- amorphous HfO<sub>2</sub> with 6.7×10¹⁴ OH/cm², reaction OctPO3H2* → OctPO3H2 at a full inhibitor layer of octylphosphonic acid (bound by OctPO3H2 + OH* → PC8H17O3* + H* + H2O; 5.0 per nm²), 1.19 nm² supercell: r2SCAN+rVV10 (remark: this method missed its lab check on layers' densities and losses; from a constrained structure, not a true saddle; one patch of a glass that a learned potential made) ΔE‡ 0.48 eV